Simulation summary

With r2SCAN+rVV10 shifted to the HSE06 gap, we obtain for TlPbSeI [R3m, No. 160] a calculated onset above band gap of 0.64 eV, an onset of direct absorption at 10 per μm of 2.56 eV, a direct absorption at 589 nm of 5.0 per μm and an efficiency of an ideal solar cell 0.5 μm thick by direct absorption of 17.7 %. Calculations on CsNi(SeO4)2 [R-3] with r2SCAN+U shifted to the HSE06 gap yield a calculated onset above band gap of 0.07 eV, an onset of direct absorption at 10 per μm of 2.57 eV, a direct absorption at 589 nm of 0.00 per μm and an efficiency of an ideal solar cell 0.5 μm thick by direct absorption of 13.6 %. Calculations on CsKCa2Bi2 [P4mm] with r2SCAN shifted to the HSE06 gap+SOC yield a calculated onset above band gap of 0.23 eV, an onset of direct absorption at 10 per μm of 2.02 eV, a direct absorption at 589 nm of 13 per μm and an efficiency of an ideal solar cell 0.5 μm thick by direct absorption of 26.7 %. With r2SCAN shifted to the HSE06 gap, we obtain for AgZn2AlO4 [I-42m, No. 121] a calculated onset above band gap of 0.55 eV, an onset of direct absorption at 10 per μm of 4.20 eV, a direct absorption at 589 nm of 0.00 per μm and an efficiency of an ideal solar cell 0.5 μm thick by direct absorption of 9.2 %. With r2SCAN shifted to the HSE06 gap+SOC, we obtain for Pb5ZnGa6S15 [Ama2, No. 40] a calculated onset above band gap of 0.07 eV, an onset of direct absorption at 10 per μm of 2.93 eV, a direct absorption at 589 nm of 0.00 per μm and an efficiency of an ideal solar cell 0.5 μm thick by direct absorption of 8.7 %. Calculations on ZnCrSiO5 [P-1, No. 2] with r2SCAN+U shifted to the HSE06 gap yield a calculated onset above band gap of 0.17 eV, an onset of direct absorption at 10 per μm of 2.41 eV, a direct absorption at 589 nm of 6.6 per μm and an efficiency of an ideal solar cell 0.5 μm thick by direct absorption of 23.6 %. Calculations on Cs2TlBiO4 [I-4] with r2SCAN shifted to the HSE06 gap yield a calculated onset above band gap of 0.46 eV, an onset of direct absorption at 10 per μm of 2.19 eV, a direct absorption at 589 nm of 0.00 per μm and an efficiency of an ideal solar cell 0.5 μm thick by direct absorption of 14.1 %. With r2SCAN+U shifted to the HSE06 gap, we obtain for ScMoO4 [Pbcn, No. 60] a calculated onset above band gap of 0.21 eV, an onset of direct absorption at 10 per μm of 1.74 eV, a direct absorption at 589 nm of 12 per μm and an efficiency of an ideal solar cell 0.5 μm thick by direct absorption of 25.1 %. With r2SCAN+rVV10 shifted to the HSE06 gap, we obtain for RbAg2PSe2S2 [C2, No. 5] a calculated onset above band gap of 1.09 eV, an onset of direct absorption at 10 per μm of 3.46 eV, a direct absorption at 589 nm of 0.091 per μm and an efficiency of an ideal solar cell 0.5 μm thick by direct absorption of 6.1 %. Calculations on Ba3Bi2RuO9 [P-1] with r2SCAN shifted to the HSE06 gap yield a calculated onset above band gap of 0.14 eV, an onset of direct absorption at 10 per μm of 2.00 eV, a direct absorption at 589 nm of 11 per μm and an efficiency of an ideal solar cell 0.5 μm thick by direct absorption of 28.6 %. With r2SCAN+rVV10 shifted to the HSE06 gap, we obtain for In2ZrS3 [P2_1/m, No. 11] a calculated onset above band gap of 0.25 eV, an onset of direct absorption at 10 per μm of 1.72 eV, a direct absorption at 589 nm of 40 per μm and an efficiency of an ideal solar cell 0.5 μm thick by direct absorption of 4.1 %. With r2SCAN shifted to the HSE06 gap+SOC, we obtain for Cs3K2AgBi2 [R-3m, No. 166] a calculated onset above band gap of 0.47 eV, an onset of direct absorption at 10 per μm of 1.75 eV, a direct absorption at 589 nm of 28 per μm and an efficiency of an ideal solar cell 0.5 μm thick by direct absorption of 15.9 %.